Simulation summary

Calculations on the gas-phase protolysis Ga(CH3)2I + HI → Ga(CH3)I2 + CH4 with CCSD(T)//ωB97X-D3(BJ) (remark: the same calculation in ωB97M-V missed its lab check on activation energies; its basis overbinds saddles with such heavy atoms, so the barrier is probably too low) yield a 298 K activation enthalpy for the singlet channel measured from the separated-reactant asymptote of 35.4 kJ mol⁻¹.
Calculations on the gas-phase protolysis Mo(CH2CHCH2)Cp(CO)2 + H2O2 → Mo(OOH)Cp(CO)2 + CH3CHCH2 with PBE0-D3(BJ)//ωB97X-D3(BJ) (remark: the same calculation in ωB97M-V missed its lab check on activation energies; part of the path wasn't followed, so the barrier may be higher) yield a 298 K activation enthalpy for the singlet channel measured from the separated-reactant asymptote of 84.9 kJ mol⁻¹.
With PBE0-D3(BJ)//ωB97X-D3(BJ), we obtain for the exchange reaction WOF4(g) + SiH2I2(g) → WOF3I(g) + SiH2FI(g) (remark: not checked against measurements) a 298 K activation enthalpy for the singlet channel measured from the separated-reactant asymptote of 51.0 kJ mol⁻¹.
Calculations on the gas-phase ligand exchange SiH3N(CH3)2 + BBr3 → SiH2BrN(CH3)2 + BHBr2 with r2SCAN-D4//ωB97X-D3(BJ) (remark: not checked against measurements) yield a 298 K activation enthalpy for the singlet channel measured from the separated-reactant asymptote of 20.6 kJ mol⁻¹.
With r2SCAN-D4//ωB97X-D3(BJ), we obtain for the gas-phase protolysis SiHCl3 + CH3C(O)OH → SiCl3OC(CH3)(O) + H2 (remark: the same calculation in ωB97M-V missed its lab check on activation energies) a 298 K activation enthalpy for the singlet channel measured from the separated-reactant asymptote of 59.9 kJ mol⁻¹.
Calculations on gas-phase RuOF4 + CH3CH(CH3)OH ⟶ RuO(CH3CH(CH3)O)F3 + HF with CCSD(T)//ωB97X-D3(BJ) (remark: the same calculation in ωB97M-V missed its lab check on activation energies; its basis overbinds saddles with such heavy atoms, so the barrier is probably too low) yield a 298 K activation enthalpy for the singlet channel measured from the separated-reactant asymptote of -29.3 kJ mol⁻¹.
Calculations on the gas-phase protolysis Ru(NH2)Cl3 + NH3 → Ru(NH2)2Cl2 + HCl with PBE0-D3(BJ)//ωB97X-D3(BJ) (remark: the same calculation in ωB97M-V missed its lab check on activation energies; the saddle lies below the separated products) yield a 298 K activation enthalpy for the singlet channel measured from the separated-reactant asymptote of -1.0 kJ mol⁻¹.
Calculations on the exchange reaction SnHCl3(g) + BH3(g) → SnH2Cl2(g) + BH2Cl(g) with PW6B95-D3(BJ)//ωB97X-D3(BJ) (remark: not checked against measurements) yield a 298 K activation enthalpy for the singlet channel measured from the separated-reactant asymptote of -9.8 kJ mol⁻¹.
Calculations on the gas-phase protolysis TaH3Cp2 + HCl → TaH3CpCl + CpH with ωB97M-V//ωB97X-D3(BJ) (remark: this method missed its lab check on activation energies) yield a 298 K activation enthalpy for the singlet channel measured from the separated-reactant asymptote of 164.6 kJ mol⁻¹.
Calculations on the gas-phase oxidative addition Pt(CH3)2(CO) + CH3OH → PtH(CH3O)(CH3)2(CO) with ωB97M-V//ωB97X-D3(BJ) (remark: this method missed its lab check on activation energies) yield a 298 K activation enthalpy for the singlet channel measured from the separated-reactant asymptote of 104.5 kJ mol⁻¹.
With PBE0-D3(BJ)//ωB97X-D3(BJ), we obtain for the gas-phase protolysis Sc(Me-amd)Cp2 + CH3OH → Sc(Me-amd)(CH3O)Cp + CpH (Me-amd: N,N'-dimethylacetamidinate) (remark: the same calculation in ωB97M-V missed its lab check on activation energies) a 298 K activation enthalpy for the singlet channel measured from the separated-reactant asymptote of 35.0 kJ mol⁻¹.
With PBE0-D3(BJ)//ωB97X-D3(BJ) (ωB97X-V for some structures), we obtain for the gas-phase conversion of W(NH2)F5 to W(NH2)2F4 via protonolysis by NH3 with release of HF (remark: the same calculation in ωB97M-V missed its lab check on activation energies) a 298 K activation enthalpy for the singlet channel measured from the separated-reactant asymptote of 54.0 kJ mol⁻¹.